At the r2SCAN+rVV10 level, an interstitial Cu atom in Hg$_2$GeTe$_4$ (space group I-4) (remark: sensitive to the k-mesh, may include the filling of a band) shows a binding energy of a single interstitial Cu atom of -0.47 eV.
According to r2SCAN, an interstitial Cu atom in zeta-V$_2$O$_5$ (remark: may include the filling of a band) has a binding energy of a single interstitial Cu atom of 1.04 eV.
At the r2SCAN+rVV10 level, interstitial Cu in Tl2Cd5Te8 (space group I-4m2) shows a binding energy of a single interstitial Cu atom of 0.00 eV, a relaxation volume of one Cu interstitial of 19.4 Å³ and a change in total magnetic moment of the cell on adding one Cu atom of 0.00 Bohr magnetons.
According to r2SCAN+rVV10, an interstitial Cu atom in MgCdTeSe (space group R3m) (remark: may include the filling of a band) has a binding energy of a single interstitial Cu atom of -2.18 eV.
According to r2SCAN, an interstitial Cu atom in Mg$_2$Ti$_5$N$_8$ (space group C2/m) (remark: may include the filling of a band) has a binding energy of a single interstitial Cu atom of -0.16 eV.
At the r2SCAN+rVV10 level, an interstitial Cu atom in Cd$_3$Te$_2$Se (space group Cc) (remark: sensitive to the k-mesh, may include the filling of a band) shows a binding energy of a single interstitial Cu atom of -1.90 eV.
At the r2SCAN level, an interstitial Cu atom in V$_4$WMo$_3$O$_{22}$ (space group Cc) (remark: may include the filling of a band) shows a binding energy of a single interstitial Cu atom of 0.09 eV.
According to r2SCAN, an interstitial Cu atom in In$_4$Se$_5$S (space group I-4m2) (remark: may include the filling of a band) has a binding energy of a single interstitial Cu atom of 0.01 eV.